Computed values

DFT-PBEsol predicts that the (010) surface of HfTiS4 in Cmmm (8.4 Å film) has an E$_{vac}$ − E$_{CBM}$ of 5.9 eV.